Calculated properties

| formula | case | theory | remark | relative weight of the specified vibration in the band [%] |
|---|---|---|---|---|
| hydroxylated monoclinic ZrO₂(-111) slab carrying 4.5 bridging OH groups per square nanometer | band of the Zr-O stretch of O bonded to Mo and three Zr (mixed with the Mo-O stretch of O bonded to Mo and three Zr; Zr-O stretch of O bonded to Mo and Zr; one mode per cell) at the reacting site after the step O-H* + MoO2Cl2 → O-MoO2Cl* + HCl, 1.3 nm² cell | r2SCAN+rVV10 | the product may have lower forms; less sure, as it couples to atoms that were held | 37 |
| (2×1)-reconstructed Si(100) surface with each dimer atom capped by a single H | band of the skeletal bend at CH bonded to two C and Hf (mixed with the antisymmetric Hf-C stretch of CH bonded to two C and Hf; skeletal bend at C bonded to three C and Hf; the 3rd highest in wavenumber of 3 such; one mode per cell) at the reacting site after the step Si-H* + Hf(MeCp)2Me(OMe) → Si-Hf(MeCp)2(OMe)* + CH4, 1.2 nm² cell | r2SCAN+rVV10 | the product may have lower forms | 33 |
| Ir(111) + 1/4 ML O (fcc hollows, 2×2) | band of the rock of CH2 bonded to two C (mixed with the rock of CH3 bonded to C; the lower in wavenumber of 2 such; one mode per cell) at the reacting site after the step Ru(EtCp)2 → C14H17Ru* + H* (Ru(EtCp)2 dissociates at a C-H bond of an ethyl's CH3), 1.0 nm² cell | r2SCAN+rVV10 | the product may have lower forms | 51 |
| hydroxylated (-111) surface of monoclinic HfO₂ with 2.3 terminal OH/nm² and 2.3 bridging OH/nm² | band of the antisymmetric deformation of CH3 bonded to C (2 modes per cell) at the reacting site after the step O-H* + Ru(EtCp)(dmpd) → O-Ru(EtCp)* + Hdmpd (dmpd = 2,4-dimethylpentadienyl), 1.3 nm² cell | r2SCAN+rVV10 | the product may have lower forms | 79 |